According to BEEF-vdW, tetragonal Fe5Pt4Mn intermetallic (P4/mmm) has a N(E) within ~0.2 eV of E_F of 0.651 states/eV per atom, a spin polarization ratio near the Fermi energy of 0.51 % and a largest single-site spin moment (m_max) of 3.104 μB.
At the optPBE-vdW level, monoclinic P1 Sb3 Ti1 (Pm) (+3% uniaxial deformation along [010], cell otherwise fixed) shows a N(E) within ~0.2 eV of E_F of 0.715 states/eV per atom and a uniaxial tensile stress (negative in compression) of 2.176 GPa.
At the r2SCAN+rVV10 level, monoclinic zirconium tantalum tin selenide (ZrTaSnSe6) (Cm) shows a N(E) within ~0.2 eV of E_F of 0.238 states/eV per atom, a Hill shear modulus of 22.71 GPa, a Hill-averaged Young's modulus of 55.85 GPa and a Voigt-Reuss-Hill Poisson ratio ν_VRH of 0.230.
According to BEEF-vdW, rhombohedral Mg3Ru2In2 intermetallic (R-3m) has a N(E) within ~0.2 eV of E_F of 0.376 states/eV per atom.
At the DFT (PBEsol) level, orthorhombic nickel gold copper antimonide (Ni3AuCu2Sb2) (Amm2) shows a N(E) within ~0.2 eV of E_F of 0.548 states/eV per atom.
According to DFT (PBEsol), Mn2Co4SiGe (P4/mmm) (+2% biaxial strain in the (001) plane) has a N(E) within ~0.2 eV of E_F of 0.316 states/eV per atom, a spin polarization ratio near the Fermi energy of 96.83 %, a largest single-site spin moment (m_max) of 3.053 μB, a strain energy of 7.555 meV/atom and an average in-plane normal stress (+ tensile, − compressive) of 5.778 GPa.
According to MVS, Pd3ZrSSe4 (P3m1) has a N(E) within ~0.2 eV of E_F of 0.620 states/eV per atom.
At the DFT (PBEsol) level, Eu3SnZnTe5 (R3m) (at 0.5 GPa) (remark: doubtful) shows a N(E) within ~0.2 eV of E_F of 1.286 states/eV per atom.